DFT (PBEsol) gives SrPt3Zn2 (space group P6/mmm) a mean density of states in a window of roughly ±0.2 eV centred on E$_{F}$ of 0.349 states/eV per atom, a G$_{Hill}$ of 66.77 GPa, a Hill Young's modulus E$_{H}$ of 172.9 GPa, an elastic stiffness constant C$_{11}$ of 225.6 GPa, an elastic stiffness constant C$_{12}$ of 79.55 GPa and an elastic stiffness constant C$_{13}$ of 101.7 GPa. LAK predicts that Mo$_{2}$Ta$_{2}$CN$_{3}$ (space group Pm) has a mean density of states in a window of roughly ±0.2 eV centred on E$_{F}$ of 0.252 states/eV per atom. HSE12s predicts that Mo$_{3}$Nb$_{2}$Ta (space group Amm2) has a mean density of states in a window of roughly ±0.2 eV centred on E$_{F}$ of 0.574 states/eV per atom. DFT-LDA gives CuPdBa$_{2}$Sb$_{2}$ (space group P$\bar{6}$m2) a mean density of states in a window of roughly ±0.2 eV centred on E$_{F}$ of 0.383 states/eV per atom. r2SCAN+SOC predicts that Nb2V3Al (space group R-3m) has a mean density of states in a window of roughly ±0.2 eV centred on E$_{F}$ of 1.001 states/eV per atom. LDA (VWN) gives Hf$_{2}$BTe (space group R$\bar{3}$m) a mean density of states in a window of roughly ±0.2 eV centred on E$_{F}$ of 0.433 states/eV per atom and a Fermi-surface average of v$_{F}$ of 5.031 10⁵ m/s. r2SCAN meta-GGA gives Mg$_{2}$CaLa$_{3}$ (space group P4/mmm) a mean density of states in a window of roughly ±0.2 eV centred on E$_{F}$ of 0.813 states/eV per atom, a polarization-averaged intraband plasma energy of 2.172 eV, an ab-plane unscreened plasma frequency of 2.606 eV, a ρ × λ (directional average) of 36.33 10⁻¹⁶ Ω m², a ρλ perpendicular to the c-axis of 25.69 10⁻¹⁶ Ω m² and a ρ × λ parallel to the c axis of 211.4 10⁻¹⁶ Ω m². DFT-LDA gives MgZrSc$_{2}$ (space group Pmm2) a mean density of states in a window of roughly ±0.2 eV centred on E$_{F}$ of 1.314 states/eV per atom and a Fermi-surface average of v$_{F}$ of 2.118 10⁵ m/s.